Calculated properties

Q: What does PET-MAD-S 1.6 (machine-learned potential) give for Mg2PSb3 (Cmc21)?
A: The E_f is -0.09 eV/atom.

Q: What does r2SCAN+D3(BJ) give for ZnGa2GeO6 (P-3m1)?
A: The E_f is -1.81 eV/atom.